Calculations on the band of the Si-O stretch of OH bonded to Hf and Si (one mode per cell) at the reacting site after the step Hf-O-H* + SiH3(NiPr2) → Hf-O-SiH3* + HNiPr2 (earlier: HfCl4 binds at O-H and loses Cl as HCl, then H2O replaces the grafted group's Cl with OH, releasing HCl (three times)) on OH-terminated α-cristobalite SiO₂(101) with 4.9 single Si-OH groups per nm² (1.6 nm² cell) with DFT (PBEsol) (remark: not checked against measurements; the product may have lower forms) yield an IR intensity per cell from the dynamic dipole normal to the surface of 56 km/mol.

With DFT (PBEsol), we obtain for the band of the symmetric Hf-C stretch of CH bonded to two C and Hf (one mode per cell) at the reacting site after the step HfCp(NMe2)3 → Hf(C5H5)(NMe2)2* + NMe2* on bare Si(100), with buckled dimers (p(2×2)) (1.2 nm² cell) (remark: not checked against measurements; the product may have lower forms; rough, from few k-points) an infrared band strength per cell, summed over the two in-plane axes of 2.1 km/mol.

With DFT (PBEsol), we obtain for the band of the antisymmetric deformation of CH3 bonded to Si (6 modes per cell) at the reacting site after the step N-H* + SiMe3(NMe2) → N-SiMe3* + HNMe2 on a-Si₃N₄ surface (4.3 NH₂ nm⁻², 4.3 NH nm⁻²) (1.2 nm² cell) (remark: not checked against measurements; one small patch, and a learned potential made the glass; the product may have lower forms; rough, from few k-points) an infrared band strength per cell, summed over the two in-plane axes of 17 km/mol.